Simulation summary

NiAuSn (Pnma); r2SCAN; absorptive part of the interband relative permittivity at 3 eV 14; absorptive part of the interband relative permittivity at 5 eV 6.5
Hf3NiRh2Al3 (P-62m); r2SCAN; absorptive part of the interband relative permittivity at 0.5 eV 34; absorptive part of the interband relative permittivity at 0.75 eV 15; absorptive part of the interband relative permittivity at 1 eV 25; absorptive part of the interband relative permittivity at 1.25 eV 37; absorptive part of the interband relative permittivity at 1.5 eV 34; absorptive part of the interband relative permittivity at 2 eV 21
SrNi2Ge (P6_3/mmc); r2SCAN; absorptive part of the interband relative permittivity at 0.5 eV 3.6; absorptive part of the interband relative permittivity at 0.75 eV 3.6; absorptive part of the interband relative permittivity at 1 eV 5.3; absorptive part of the interband relative permittivity at 1.25 eV 11; absorptive part of the interband relative permittivity at 1.5 eV 14; absorptive part of the interband relative permittivity at 2 eV 9.1
TaW2Si6 (C222); r2SCAN; absorptive part of the interband relative permittivity at 3 eV 21; absorptive part of the interband relative permittivity at 5 eV 23
Y3Ni4 (Cmcm); r2SCAN; absorptive part of the interband relative permittivity at 3 eV 13; absorptive part of the interband relative permittivity at 5 eV 5.3
YbAgSn (P-6m2); r2SCAN; absorptive part of the interband relative permittivity at 0.5 eV 19; absorptive part of the interband relative permittivity at 0.75 eV 40; absorptive part of the interband relative permittivity at 1 eV 23; absorptive part of the interband relative permittivity at 1.25 eV 18; absorptive part of the interband relative permittivity at 1.5 eV 25; absorptive part of the interband relative permittivity at 2 eV 23
Ti2SeS3 (Pm); r2SCAN+rVV10; absorptive part of the interband relative permittivity at 3 eV 5.2; absorptive part of the interband relative permittivity at 5 eV 9.6
ScPt2Au (P4/mmm); r2SCAN; absorptive part of the interband relative permittivity at 0.5 eV 0.02; absorptive part of the interband relative permittivity at 0.75 eV 0.82; absorptive part of the interband relative permittivity at 1 eV 9.7; absorptive part of the interband relative permittivity at 1.25 eV 20; absorptive part of the interband relative permittivity at 1.5 eV 29; absorptive part of the interband relative permittivity at 2 eV 49
La8Sb4AsSe3 (R-3m); r2SCAN+rVV10; absorptive part of the interband relative permittivity at 0.5 eV 3.4; absorptive part of the interband relative permittivity at 0.75 eV 1.6; absorptive part of the interband relative permittivity at 1 eV 0.93; absorptive part of the interband relative permittivity at 1.25 eV 0.75; absorptive part of the interband relative permittivity at 1.5 eV 2.3; absorptive part of the interband relative permittivity at 2 eV 6.3
BaRh4P2 (P4_2/mnm); r2SCAN; absorptive part of the interband relative permittivity at 3 eV 11; absorptive part of the interband relative permittivity at 5 eV 6.7
Gd3ScO (Pm-3m); r2SCAN; absorptive part of the interband relative permittivity at 3 eV 9.0; absorptive part of the interband relative permittivity at 5 eV 4.0
Mg3Cu4Al7 (C2/m); r2SCAN; absorptive part of the interband relative permittivity at 0.5 eV 106; absorptive part of the interband relative permittivity at 0.75 eV 72; absorptive part of the interband relative permittivity at 1 eV 63; absorptive part of the interband relative permittivity at 1.25 eV 49; absorptive part of the interband relative permittivity at 1.5 eV 40; absorptive part of the interband relative permittivity at 2 eV 31